rev-vdW-DF2 gives the reaction Rh(MeCp)(chd)* + O* → Rh(cyclo[CH2CHCHCHCHCH])(MeCp)* + OH* on Rh(100) (chd: 1,3-cyclohexadiene) (remark: this method puts whole depositions too far uphill; an adsorbed state has a lower form, perhaps behind a barrier; a bond is so stretched that an adsorbate may be little more than its pieces) a ΔE_rxn (species adsorbed separately) of -3.08 eV.

RPBE//rev-vdW-DF2 gives bromine-assisted abstraction BH3* + Br* → BH2* + HBr* on Mo(321) precovered with 6.3 Br per nm² (lateral cell area: 1.11 nm²) (remark: not checked against measurements) a ΔE_rxn (species adsorbed separately) of 0.96 eV.

optB88-vdW//rev-vdW-DF2 predicts that CH3OH(a) → CH3O(a) + H(a) on the Ru(0001) surface with a preadsorbed chlorine density of 5.9 atoms/nm² (lateral cell area: 1.02 nm²) (remark: not checked against measurements) has a ΔE_rxn (species adsorbed separately) of 0.09 eV.